Calculated properties

| Compound | Space group | System | Method | Work function φ [eV] | lab value |
|---|---|---|---|---|---|
| BaSn<sub>4</sub>(010) | Cmcm | - | r²SCAN | 4.05 | - |
| O<sub>4</sub>Sc<sub>3</sub>(100) | Fd-3m | - | GGA-PBEsol | 2.80 | - |
| moly disilicide(101) | Fddd | - | r²SCAN | 4.88 | MoSi2 (I4/mmm): work function = 4.5 eV (approximate mid-value of reported values) |
| CLa<sub>2</sub>N<sub>2</sub>Ru(112) | Immm | - | r2SCAN+rVV10 | 2.86 | - |
| Ag<sub>3</sub>Li(111) | Pm-3m | - | r²SCAN | 4.01 | - |
| CaIrRh(210) | P4<sub>1</sub>22 | - | r²SCAN | 3.61 | - |
| N<sub>2</sub>Tc<sub>3</sub>(10-17) | R-3m | - | r²SCAN | 4.63 | - |
| Be<sub>3</sub>Ni(221) | Pm-3m | without spin polarization | r²SCAN | 4.83 | - |
| Pt<sub>3</sub>Zr(0001) | R-3m | - | r2SCAN+rVV10 | 5.05 | - |
| Cu<sub>4</sub>KS<sub>3</sub>(102) | P4/mmm | - | r²SCAN | 4.65 | - |
| AlMo<sub>2</sub>N<sub>3</sub>Ti<sub>3</sub>(110) | P4/mmm | - | r²SCAN | 3.45 | - |
| MnCoGe | Pnma | (101) surface | r²SCAN | 4.37 | - |